Computed values

Task: estimate the rev-vdW-DF2 result for Ru(dmbd) adsorbed on Al/Ru-terminated RuAl(110) (dmbd: 2,3-dimethylbutadiene).
Answer: shortest bond between an Ru atom of the adsorbate and an Ru atom of the surface 2.33 Å, d$_{min}$(Ru–Al), adsorbate Ru to surface Al 2.67 Å, longest Ru–C bond in the adsorbed species 2.30 Å and longest C-C bond length in the adsorbate 1.51 Å